Calculated properties

Within ωB97X-D3(BJ), the gas-phase reaction Ru(acac)2(CO) + C6H5OH → RuH(OC6H5)(acac)2(CO) (second reactant: a molecular model of a phenolic hydroxyl; surface modeled: an oxidised carbon mask, or a resist; acac: acetylacetonate) (remark: a species has a lower, rearranged form; the path may end in a higher isomer of the product; a species is a high-lying triplet, not what would really form) is found to have a Hirshfeld partial charge on Ru in the reaction product of 0.47 e. Within ωB97X-D3(BJ), the gas-phase oxidative-addition pathway from Ru(CO)3 + PH3 to RuH(PH2)(CO)3 is found to have a Hirshfeld partial charge on Ru in the reaction product of 0.20 e.